Computed values

Compound  Space group  Method  Result
Ca₂Zr₃O₈(100) surface  C2/m  the study of adsorption in HSE06 (starting from r2SCAN's structures)  adsorption energy of F by HSE06 1.95 eV
NaAg4F5  I4/m  r2SCAN  density 6.65 g/cm³; energy above competing phases 7 meV/atom; cohesive energy 3.21 eV/atom